Calculations on an O atom (bonded to 1 In, 1 Ga and 2 Zn at 1.86 to 2.23 Å) in amorphous InGaZnO4 quenched at 3 K/ps (defect-free, quenched sample 2) with r²SCAN with semicore states (remark: such values missed their lab check; a learned potential made the glass) yield a nuclear quadrupole coupling constant C_Q of ¹⁷O of 3.20 MHz.